DFT results

compound; symmetry; theory; 3p-projected electron count per Si site in the occupied bands; centre of gravity of the occupied Si 3p states with respect to the Fermi energy [eV]
Lu₂PtSi (lutetium platinum silicide); Amm2; r²SCAN; 3.2; -2.57